Simulation summary

clean (100) surface of TiN, tetrakis(dimethylamido)hafnium adsorbed on a full inhibitor layer of butylphosphonic acid (bound by BuPO3H2 → PC4H10O3* + ½ H2; 5.6 per nm²), less one molecule per cell,, in-plane cell area 1.78 nm² / r2SCAN+rVV10 / shortest distance from the molecule's H to an inhibitor's H 2.29 Å / height of the precursor's Hf above the undisturbed layer's top heavy atom 3.3 Å / net Bader charge of the adsorbed molecule 0.01 e
the gas-phase ion-pair formation e⁻ + [Cu(iPr-amd)]2 → Cu(iPr-amd)⁺ + Cu(iPr-amd)⁻ (rearranged) + e⁻, iPr-amd: N,N'-diisopropylacetamidinato / r2SCAN-D4//ωB97X-D3(BJ) (remark: not checked against measurements) / thermochemical threshold energy at 0 K 10.17 eV
H12Si108 model of a-Si:H with 10% H, one N2 molecule, most favorable site in one cell, center to nearest glass atom 2.35 Å before insertion, shortest contact after insertion 2.35 Å for N–H / r2SCAN+rVV10 (remark: not checked against measurements; a learned potential made the glass; for the intact gas, which may also react with the glass) / solution energy (from the free gas, negative if bound) 0.05 eV / zero-point correction to the solution energy 0.03 eV
amorphous In-Ga-Zn-O (In:Ga:Zn = 2:1:1), H atom (neighbours In at 1.74 Å (which has 4 O); nearest O at 2.55 and 2.84 Å) at an O vacancy holding one H (charge -1; as H on metal; the missing O was bonded to 2 In and 1 Ga; nearest metals Ga at 1.5 Å, In at 1.7 Å, In at 2.3 Å, Ga at 3.8 Å and In at 3.9 Å) / LAK on r2SCAN geometries (remark: such values missed their lab check, which had only other elements; a learned potential made the glass; metals trap two of the electrons, and in HSE06 such forms are almost never as stable as charge +1) / quadrupole coupling C_Q of ²H 0.059 MHz / field-gradient asymmetry η 0.10